Calculated properties

formula & method & result \\
\hline
Σ13(134) grain boundary in Cu with substitutional B at the loose site & PET-MAD (a learned potential) & segregation energy per point defect -1.30 eV; grain boundary excess energy 0.273 J m-2; grain boundary excess volume 0.368 Å \\
oxygen on -4.9%-strained Re_ML/Pd(111) & r2SCAN (VASP, four layers) & O adsorption energy at 1/4 ML coverage -3.27 eV; differential adsorption energy of oxygen on going from 1/4 to 1/2 monolayer -3.09 eV; incremental adsorption energy of O from 1/2 to 1 ML coverage -2.77 eV; work function change at 1/4 ML 0.03 eV; O–surface stretching frequency at 1/4 ML 596 cm^-1 \\
sample 13 of Si$_{0.5}$Ge$_{0.5}$ contacted by amorphous Ti$_{0.50}$(Si,Ge)0.50 with the Si atom at site 1 of plane 1 (adjacent to 2 Ge and 2 Si) replaced by Ga & a tunnelling model on HSE06+SOC & log₁₀[ρ$_{c}$/(Ω cm²)] -8.94 \\
oxygen on -2.8%-strained Al_ML/Mo(110) & the mean of r2SCAN and BEEF-vdW & O adsorption energy at 1/4 ML coverage -4.43 eV; differential adsorption energy of oxygen on going from 1/4 to 1/2 monolayer -4.11 eV; incremental adsorption energy of O from 1/2 to 1 ML coverage -4.82 eV; work function change at 1/4 ML 0.26 eV; O–surface stretching frequency at 1/4 ML 479 cm^-1; energy change on swapping the surface and subsurface layers under oxygen 0.72 eV per atom \\
O/Ru(0001) after exposure to 17 L of O$_{2}$ at 300 K & r2SCAN (VASP) & adsorption energy of the last O atoms added -2.40 eV; average oxygen chemisorption energy -2.85 eV \\
a Σ11(332) grain boundary in Mo with S in hole 3 and O for its roomy atom and O for its tight atom & PET-MAD (a learned potential) & segregation energy per point defect -2.10 eV; grain boundary excess volume 1.51 Å \\
Al hopping along O-Si⁴⁺-SiH2(for O) in amorphous SiO2, model A (around 27: Si-O-Si 126° and 129°) & HSE06 hybrid DFT & formation energy (reference: atom in c-Si) 1.48 eV; net energy change on hopping 0.651 eV; migration energy 2.06 eV \\
Ga for Si in plane 3 (site 1, with 4 Si as neighbours) at a contact of amorphous Co0.50Si0.50 on Si, sample 3 & r2SCAN (our DFT code, unrelaxed) & segregation energy with respect to a bulk site -0.214 eV; ΔΦ$_{Bn}$ 0.449 eV \\
sample 9 of Si$_{0.5}$Ge$_{0.5}$ contacted by amorphous Ti$_{0.50}$(Si,Ge)0.50 with the Si atom at site 2 of plane 3 (adjacent to 2 Ge and 2 Si) replaced by P & a tunnelling model on r2SCAN (VASP, relaxed, k points: 4) & log₁₀[ρ$_{c}$/(Ω cm²)] -9.41 \\
substitutional B on Si site 2 (1 Ti and 4 Si neighbors) in layer 1 of the a-Ti$_{0.33}$Si$_{0.67}$/Si interface (sample 3) & a tunnelling model on r2SCAN (our DFT code, on VASP's structure) & log₁₀[ρ$_{c}$/(Ω cm²)] -9.01 \\
Σ = 11 (113) boundary in copper & LDA (SIESTA, on a learned potential's structure, single-ζ) & area-specific resistance 0.06027 fΩ m² \\
Be hopping along Si¹⁺-O-Si⁴⁺ at a Si(110)/SiO2 interface, model C (across 10: Si-O-Si 135°) at +3.0% strain with charge +1 & HSE06 (VASP, on relaxed structures) & energy of formation relative to the atom in the silicon crystal and an identically charged host -1.85 eV; migration energy 1.18 eV \\
O on Ni(111) & BEEF-vdW (Quantum ESPRESSO) & O adsorption energy at 1/4 ML coverage -2.23 eV; differential adsorption energy of oxygen on going from 1/4 to 1/2 monolayer -1.20 eV; work function change at 1/4 ML 0.80 eV \\
oxygen on a monolayer of Cu on Ni on Co(0001) at +1.5% strain & BEEF-vdW (VASP) & O adsorption energy at 1/4 ML coverage -1.33 eV; work function change at 1/4 ML 1.19 eV \\
oxygen on the Ir(111)-supported Pt monolayer following 1000 L O$_{2}$ exposure at 400 K & PET-MAD (a learned potential) & adsorption energy of the last O atoms added -1.02 eV; average oxygen chemisorption energy -1.37 eV \\
SiH(NH$_{2}$) insertion into H$_{3}$Si-I & HSE06 (Psi4) & entrance-channel well depth 9.80 kJ/mol; ΔE‡ for insertion 8.49 kJ/mol; Δ$_{r}$E -170.93 kJ/mol \\